| compound | system | theory | remark | log10 of the reaction probability per collision from the gas (300 °C, if the layer doesn't block it) |
|---|---|---|---|---|
| elementary step CH₃OH* ⟶ CH₃O* + H* on a Ru(0001) surface precovered with 2,4-dimethylpentadienyl (C7H11) at 1.3 nm⁻² | 1.59 nm² cell, dmpd: 2,4-dimethylpentadienyl | harmonic transition-state theory on rev-vdW-DF2 | this method missed its lab check on clean surfaces' barriers; any barrier to entering the layer is left out | -1.4 |
| the reaction NH3* → NH2* + H* on Ir(211) precovered with 1.6 (EtCp) per nm² | 1.82 nm² cell | harmonic transition-state theory on r2SCAN+rVV10//rev-vdW-DF2 | the same calculation in rev-vdW-DF2 missed its lab check on clean surfaces' barriers; any barrier to entering the layer is left out | 0.0 |
| bond-breaking step MoBr₄* → MoBr₃* + bromine adatom on molybdenum (110) with a preadsorbed NH density of 10.7 nm⁻² | cell cross-section 1.12 nm^2 | harmonic transition-state theory on r2SCAN+rVV10//rev-vdW-DF2 | the same calculation in rev-vdW-DF2 missed its lab check on clean surfaces' barriers; may be too fast, as any rise to the separated fragments isn't counted | 0.0 |
| reaction Rh(EtCp)(cod)* → Rh(EtCp)* + cod* on Rh(111) precovered with 7.6 O per nm² | 1.57 nm² cell, cod: 1,5-cyclooctadiene | harmonic transition-state theory on RPBE//rev-vdW-DF2 | the layer has a lower arrangement that the search missed; the search may have missed a lower arrangement of the layer; the path may rise further; only an estimate, as no saddle converged; may be too fast, as any rise to the separated fragments isn't counted | -20.0 |
| the reaction SiH3CH3* → SiH2CH3* + H* on Si-terminated C54-TiSi2(111) precovered with 8.8 Br per nm² | 1.36 nm² cell | harmonic transition-state theory on optB88-vdW//rev-vdW-DF2 | the same calculation in rev-vdW-DF2 missed its lab check on clean surfaces' barriers; the layer has a lower arrangement that the search missed; the surface itself rearranges; the search may have missed a lower arrangement of the layer; may include a further rebuilding of the surface; the layer is metastable | -9.8 |
| surface reaction MoBr₄(a) → MoBr₃(a) + Br(a) on the Si termination of tetragonal MoSi₂(112) in the presence of 6.5 preadsorbed Br atoms per nm² | cell cross-section 1.24 nm^2 | harmonic transition-state theory on optB88-vdW//rev-vdW-DF2 | the same calculation in rev-vdW-DF2 missed its lab check on clean surfaces' barriers; the layer has a lower arrangement that the search missed; the saddle has no imaginary mode on a rigid slab; the surface itself rearranges; the layer rearranges into a higher form than its reference, and a lower one may exist; getting through the layer probably has a higher barrier; may be too fast, as any rise to the separated fragments isn't counted | -17.3 |